Computed values

solid Pd(C9H5F5NO)2 (C9H5F5NO has SMILES [O-]C(=Cc1ccccn1)C(F)(F)C(F)(F)F) (molecular crystal, space group P21/c, 2 formula units per primitive cell) was studied in rev-vdW-DF2 (remark: this method missed its lab check on differences between like compounds; this functional's sublimation energies depend on the pseudopotentials), where its subl. enthalpy (298 K) equals 151.9 kJ mol⁻¹.
Within PBE0-D4//rev-vdW-DF2, solid C9H18N3O6Sb (SMILES CN(C)C(=O)[O][Sb]([O]C(=O)N(C)C)[O]C(=O)N(C)C) (molecular crystal, space group P21/c, 4 formula units per primitive cell) (remark: the same calculation in rev-vdW-DF2 missed its lab check on differences between like compounds) is found to have a subl. enthalpy (298 K) of 129.3 kJ mol⁻¹.